Calculated properties

We ran r2SCAN+U on NaBa2Fe3O7 (space group P-421m) and found that its energy gain ΔE of the lowest spin order identified, collinear or noncollinear, vs. the candidate's own order is 11.6 meV per magnetic atom, its energy lowering due to spin noncollinearity with the structure frozen is 12.7 meV per magnetic atom, its spin-spin angle θ<sub>ij</sub> of the nearest noncollinear pair is 135 °, its energy gain of noncollinear order over the lowest collinear state is 10.6 meV per magnetic atom, its noncoplanar stabilization energy relative to the most stable coplanar or collinear spin configuration is 0.0 meV per magnetic atom and its energy of the FM state above the lowest magnetic order (collinear or noncollinear) is 157 meV per magnetic atom.
When La1 O6 Ta1 Tc1 (space group C2/m) is calculated with r²SCAN, the energy gain ΔE of the lowest spin order identified, collinear or noncollinear, vs. the candidate's own order is 0.0 meV per magnetic atom, the energy lowering due to spin noncollinearity with the structure frozen is 0.0 meV per magnetic atom, the energy gain of noncollinear order over the lowest collinear state is 0.0 meV per magnetic atom, the noncoplanar stabilization energy relative to the most stable coplanar or collinear spin configuration is 0.0 meV per magnetic atom, the energy of the FM state above the lowest magnetic order (collinear or noncollinear) is 61 meV per magnetic atom and the magnetisation with non-collinear order allowed is 0.00 T.
When O5 Ta1 W1 (space group C2/c) is calculated with r2SCAN+U, the energy gain ΔE of the lowest spin order identified, collinear or noncollinear, vs. the candidate's own order is 0.0 meV per magnetic atom, the energy lowering due to spin noncollinearity with the structure frozen is 0.0 meV per magnetic atom, the energy gain of noncollinear order over the lowest collinear state is 0.0 meV per magnetic atom, the noncoplanar stabilization energy relative to the most stable coplanar or collinear spin configuration is 0.0 meV per magnetic atom, the energy of the FM state above the lowest magnetic order (collinear or noncollinear) is 6 meV per magnetic atom and the magnetisation with non-collinear order allowed is 0.00 T.
We ran r2SCAN+U on Cu2Co5O8 (space group P2/m) and found that its energy gain ΔE of the lowest spin order identified, collinear or noncollinear, vs. the candidate's own order is 0.0 meV per magnetic atom, its energy lowering due to spin noncollinearity with the structure frozen is 0.0 meV per magnetic atom, its energy gain of noncollinear order over the lowest collinear state is 0.0 meV per magnetic atom, its noncoplanar stabilization energy relative to the most stable coplanar or collinear spin configuration is 0.0 meV per magnetic atom, its energy of the FM state above the lowest magnetic order (collinear or noncollinear) is 274 meV per magnetic atom and its magnetisation with non-collinear order allowed is 0.00 T.
We ran r²SCAN on Ag3Fe3Al2O3F12 (space group R32) and found that its energy gain ΔE of the lowest spin order identified, collinear or noncollinear, vs. the candidate's own order is 15.5 meV per magnetic atom, its energy lowering due to spin noncollinearity with the structure frozen is 23.7 meV per magnetic atom, its spin-spin angle θ<sub>ij</sub> of the nearest noncollinear pair is 120 °, its energy gain of noncollinear order over the lowest collinear state is 15.5 meV per magnetic atom, its noncoplanar stabilization energy relative to the most stable coplanar or collinear spin configuration is 0.0 meV per magnetic atom and its energy of the FM state above the lowest magnetic order (collinear or noncollinear) is 298 meV per magnetic atom.
When Mn2 O6 Sc1 Y1 (space group P31m) is calculated with r²SCAN, the energy gain ΔE of the lowest spin order identified, collinear or noncollinear, vs. the candidate's own order is 8.2 meV per magnetic atom, the energy lowering due to spin noncollinearity with the structure frozen is 8.4 meV per magnetic atom, the spin-spin angle θ<sub>ij</sub> of the nearest noncollinear pair is 120 °, the energy gain of noncollinear order over the lowest collinear state is 8.2 meV per magnetic atom, the noncoplanar stabilization energy relative to the most stable coplanar or collinear spin configuration is 0.0 meV per magnetic atom and the energy of the FM state above the lowest magnetic order (collinear or noncollinear) is 76 meV per magnetic atom.
We ran r2SCAN+U on Fe3 Ga1 Li4 Mn8 O16 (space group P-4m2) and found that its energy gain ΔE of the lowest spin order identified, collinear or noncollinear, vs. the candidate's own order is 16.1 meV per magnetic atom, its energy lowering due to spin noncollinearity with the structure frozen is 14.2 meV per magnetic atom, its spin-spin angle θ<sub>ij</sub> of the nearest noncollinear pair is 124 °, its energy gain of noncollinear order over the lowest collinear state is 16.1 meV per magnetic atom, its noncoplanar stabilization energy relative to the most stable coplanar or collinear spin configuration is 0.0 meV per magnetic atom and its energy of the FM state above the lowest magnetic order (collinear or noncollinear) is 213 meV per magnetic atom.
We ran r2SCAN+U+rVV10 on Fe3 H5 O12 P2 (space group Cm) and found that its energy gain ΔE of the lowest spin order identified, collinear or noncollinear, vs. the candidate's own order is 9.0 meV per magnetic atom, its energy lowering due to spin noncollinearity with the structure frozen is 8.0 meV per magnetic atom, its spin-spin angle θ<sub>ij</sub> of the nearest noncollinear pair is 129 °, its energy gain of noncollinear order over the lowest collinear state is 9.0 meV per magnetic atom, its noncoplanar stabilization energy relative to the most stable coplanar or collinear spin configuration is 0.0 meV per magnetic atom and its energy of the FM state above the lowest magnetic order (collinear or noncollinear) is 125 meV per magnetic atom.
When Al2 Mn1 Te4 (space group P-3m1) is calculated with r2SCAN+rVV10, the energy gain ΔE of the lowest spin order identified, collinear or noncollinear, vs. the candidate's own order is 1.5 meV per magnetic atom, the energy lowering due to spin noncollinearity with the structure frozen is 0.0 meV per magnetic atom, the energy gain of noncollinear order over the lowest collinear state is 0.0 meV per magnetic atom, the noncoplanar stabilization energy relative to the most stable coplanar or collinear spin configuration is 0.0 meV per magnetic atom, the energy of the FM state above the lowest magnetic order (collinear or noncollinear) is 18 meV per magnetic atom and the magnetisation with non-collinear order allowed is 0.00 T.
We ran r2SCAN+U on CuFeO2 (space group I213) and found that its energy gain ΔE of the lowest spin order identified, collinear or noncollinear, vs. the candidate's own order is 20.1 meV per magnetic atom, its energy lowering due to spin noncollinearity with the structure frozen is 20.9 meV per magnetic atom, its spin-spin angle θ<sub>ij</sub> of the nearest noncollinear pair is 120 °, its energy gain of noncollinear order over the lowest collinear state is 17.6 meV per magnetic atom, its noncoplanar stabilization energy relative to the most stable coplanar or collinear spin configuration is 0.0 meV per magnetic atom and its energy of the FM state above the lowest magnetic order (collinear or noncollinear) is 189 meV per magnetic atom.
We ran r2SCAN+U+rVV10 on Cu1 Hg1 O2 (space group C2/m) and found that its energy gain ΔE of the lowest spin order identified, collinear or noncollinear, vs. the candidate's own order is 0.0 meV per magnetic atom, its energy lowering due to spin noncollinearity with the structure frozen is 0.0 meV per magnetic atom, its energy gain of noncollinear order over the lowest collinear state is 0.0 meV per magnetic atom, its noncoplanar stabilization energy relative to the most stable coplanar or collinear spin configuration is 0.0 meV per magnetic atom, its energy of the FM state above the lowest magnetic order (collinear or noncollinear) is 11 meV per magnetic atom and its magnetisation with non-collinear order allowed is 0.00 T.
When Fe<sub>3</sub>(PO<sub>4</sub>)(OH)<sub>6</sub>·3H<sub>2</sub>O (space group C2/m) is calculated with r2SCAN+U+rVV10, the energy gain ΔE of the lowest spin order identified, collinear or noncollinear, vs. the candidate's own order is 12.5 meV per magnetic atom, the energy lowering due to spin noncollinearity with the structure frozen is 11.8 meV per magnetic atom, the spin-spin angle θ<sub>ij</sub> of the nearest noncollinear pair is 123 °, the energy gain of noncollinear order over the lowest collinear state is 12.5 meV per magnetic atom, the noncoplanar stabilization energy relative to the most stable coplanar or collinear spin configuration is 0.0 meV per magnetic atom and the energy of the FM state above the lowest magnetic order (collinear or noncollinear) is 100 meV per magnetic atom.
We ran r²SCAN on Fe3 Na1 O9 Zr2 (space group P-3c1) and found that its energy gain ΔE of the lowest spin order identified, collinear or noncollinear, vs. the candidate's own order is 9.8 meV per magnetic atom, its energy lowering due to spin noncollinearity with the structure frozen is 19.9 meV per magnetic atom, its spin-spin angle θ<sub>ij</sub> of the nearest noncollinear pair is 120 °, its energy gain of noncollinear order over the lowest collinear state is 9.8 meV per magnetic atom, its noncoplanar stabilization energy relative to the most stable coplanar or collinear spin configuration is 0.0 meV per magnetic atom and its energy of the FM state above the lowest magnetic order (collinear or noncollinear) is 253 meV per magnetic atom.
When Li2 Mn1 Nb2 O5 (space group R3m) is calculated with r2SCAN+U, the energy gain ΔE of the lowest spin order identified, collinear or noncollinear, vs. the candidate's own order is 26.8 meV per magnetic atom, the energy lowering due to spin noncollinearity with the structure frozen is 41.0 meV per magnetic atom, the spin-spin angle θ<sub>ij</sub> of the nearest noncollinear pair is 120 °, the energy gain of noncollinear order over the lowest collinear state is 26.8 meV per magnetic atom, the noncoplanar stabilization energy relative to the most stable coplanar or collinear spin configuration is 0.0 meV per magnetic atom and the energy of the FM state above the lowest magnetic order (collinear or noncollinear) is 318 meV per magnetic atom.
We ran r2SCAN+rVV10 on Mn1 S1 (space group P-3m1) and found that its energy gain ΔE of the lowest spin order identified, collinear or noncollinear, vs. the candidate's own order is 6.2 meV per magnetic atom, its energy lowering due to spin noncollinearity with the structure frozen is 5.2 meV per magnetic atom, its spin-spin angle θ<sub>ij</sub> of the nearest noncollinear pair is 60 °, its energy gain of noncollinear order over the lowest collinear state is 6.0 meV per magnetic atom, its noncoplanar stabilization energy relative to the most stable coplanar or collinear spin configuration is 0.0 meV per magnetic atom and its energy of the FM state above the lowest magnetic order (collinear or noncollinear) is 164 meV per magnetic atom.
When Mn5 O8 Zn3 (space group R-3m) is calculated with r2SCAN+U, the energy gain ΔE of the lowest spin order identified, collinear or noncollinear, vs. the candidate's own order is 4.9 meV per magnetic atom, the energy lowering due to spin noncollinearity with the structure frozen is 1.8 meV per magnetic atom, the spin-spin angle θ<sub>ij</sub> of the nearest noncollinear pair is 102 °, the energy gain of noncollinear order over the lowest collinear state is 0.5 meV per magnetic atom, the noncoplanar stabilization energy relative to the most stable coplanar or collinear spin configuration is 0.5 meV per magnetic atom and the energy of the FM state above the lowest magnetic order (collinear or noncollinear) is 51 meV per magnetic atom.
When Cu1 Fe1 O5 Sc2 (space group P-6m2) is calculated with r2SCAN+U, the energy gain ΔE of the lowest spin order identified, collinear or noncollinear, vs. the candidate's own order is 16.5 meV per magnetic atom, the energy lowering due to spin noncollinearity with the structure frozen is 21.7 meV per magnetic atom, the spin-spin angle θ<sub>ij</sub> of the nearest noncollinear pair is 120 °, the energy gain of noncollinear order over the lowest collinear state is 16.5 meV per magnetic atom, the noncoplanar stabilization energy relative to the most stable coplanar or collinear spin configuration is 0.0 meV per magnetic atom and the energy of the FM state above the lowest magnetic order (collinear or noncollinear) is 253 meV per magnetic atom.
We ran r2SCAN+rVV10 on PdH2S4O14 (space group P21/c) and found that its energy gain ΔE of the lowest spin order identified, collinear or noncollinear, vs. the candidate's own order is 0.0 meV per magnetic atom, its energy lowering due to spin noncollinearity with the structure frozen is 0.0 meV per magnetic atom, its energy gain of noncollinear order over the lowest collinear state is 0.0 meV per magnetic atom, its noncoplanar stabilization energy relative to the most stable coplanar or collinear spin configuration is 0.0 meV per magnetic atom, its energy of the FM state above the lowest magnetic order (collinear or noncollinear) is 0.0 meV per magnetic atom and its magnetisation with non-collinear order allowed is 0.09 T.
We ran r²SCAN on La1 Mo1 Na1 O6 Ta1 (space group P2<sub>1</sub>) and found that its energy gain ΔE of the lowest spin order identified, collinear or noncollinear, vs. the candidate's own order is 2.5 meV per magnetic atom, its energy lowering due to spin noncollinearity with the structure frozen is 2.3 meV per magnetic atom, its spin-spin angle θ<sub>ij</sub> of the nearest noncollinear pair is 135 °, its energy gain of noncollinear order over the lowest collinear state is 2.5 meV per magnetic atom, its noncoplanar stabilization energy relative to the most stable coplanar or collinear spin configuration is 0.0 meV per magnetic atom and its energy of the FM state above the lowest magnetic order (collinear or noncollinear) is 55 meV per magnetic atom.
We ran r2SCAN+U on Fe2 Ge1 O5 (space group Pbam) and found that its energy gain ΔE of the lowest spin order identified, collinear or noncollinear, vs. the candidate's own order is 1.2 meV per magnetic atom, its energy lowering due to spin noncollinearity with the structure frozen is 1.8 meV per magnetic atom, its spin-spin angle θ<sub>ij</sub> of the nearest noncollinear pair is 105 °, its energy gain of noncollinear order over the lowest collinear state is 1.2 meV per magnetic atom, its noncoplanar stabilization energy relative to the most stable coplanar or collinear spin configuration is 0.0 meV per magnetic atom and its energy of the FM state above the lowest magnetic order (collinear or noncollinear) is 208 meV per magnetic atom.
When O6 Os1 Ti2 (space group Pmn2<sub>1</sub>) is calculated with r2SCAN+U, the energy gain ΔE of the lowest spin order identified, collinear or noncollinear, vs. the candidate's own order is 0.0 meV per magnetic atom, the energy lowering due to spin noncollinearity with the structure frozen is 0.0 meV per magnetic atom, the energy gain of noncollinear order over the lowest collinear state is 0.0 meV per magnetic atom, the noncoplanar stabilization energy relative to the most stable coplanar or collinear spin configuration is 0.0 meV per magnetic atom, the energy of the FM state above the lowest magnetic order (collinear or noncollinear) is 32 meV per magnetic atom and the magnetisation with non-collinear order allowed is 0.00 T.
When Nb2 O9 V4 (space group P-3c1) is calculated with r²SCAN, the energy gain ΔE of the lowest spin order identified, collinear or noncollinear, vs. the candidate's own order is 0.0 meV per magnetic atom, the energy lowering due to spin noncollinearity with the structure frozen is 0.0 meV per magnetic atom, the energy gain of noncollinear order over the lowest collinear state is 0.0 meV per magnetic atom, the noncoplanar stabilization energy relative to the most stable coplanar or collinear spin configuration is 0.0 meV per magnetic atom, the energy of the FM state above the lowest magnetic order (collinear or noncollinear) is 257 meV per magnetic atom and the magnetisation with non-collinear order allowed is 0.00 T.
We ran r2SCAN+U on Na2Ti7V2TcO22 (space group R-3) and found that its energy gain ΔE of the lowest spin order identified, collinear or noncollinear, vs. the candidate's own order is 24.9 meV per magnetic atom, its energy lowering due to spin noncollinearity with the structure frozen is 11.8 meV per magnetic atom, its spin-spin angle θ<sub>ij</sub> of the nearest noncollinear pair is 120 °, its energy gain of noncollinear order over the lowest collinear state is 11.8 meV per magnetic atom, its noncoplanar stabilization energy relative to the most stable coplanar or collinear spin configuration is 0.0 meV per magnetic atom and its magnetisation with non-collinear order allowed is 0.00 T.
When Mo3 O10 Pa1 (space group P6mm) is calculated with r2SCAN+U, the energy gain ΔE of the lowest spin order identified, collinear or noncollinear, vs. the candidate's own order is 0.0 meV per magnetic atom, the energy lowering due to spin noncollinearity with the structure frozen is 0.0 meV per magnetic atom, the energy gain of noncollinear order over the lowest collinear state is 0.0 meV per magnetic atom, the noncoplanar stabilization energy relative to the most stable coplanar or collinear spin configuration is 0.0 meV per magnetic atom, the energy of the FM state above the lowest magnetic order (collinear or noncollinear) is 0.0 meV per magnetic atom and the magnetisation with non-collinear order allowed is 0.19 T.